Calculated properties

HSE06 gives a nanosheet of PbSnSSe (remark: doubtful: it includes the strain energy of another functional's geometry) an enthalpy of mixing from the two-dimensional end members Sn<sub>2</sub>SSe and Pb<sub>2</sub>SSe of the same structure type of -2.424 meV atom⁻¹.
LDA predicts that a sheet of SnPb3S2Se2 (remark: doubtful: it includes the strain energy of another functional's geometry) has an enthalpy of mixing from the two-dimensional end members Sn<sub>2</sub>SSe and Pb<sub>2</sub>SSe of the same structure type of 4.220 meV atom⁻¹.